First-principles data

Within r2SCAN meta-GGA, a neutral vacancy on the Ti sublattice in Ti2Ag2Al (space group I4/mmm) (Ti-rich growth conditions) is found to have a formation energy E_f of 1.8 eV.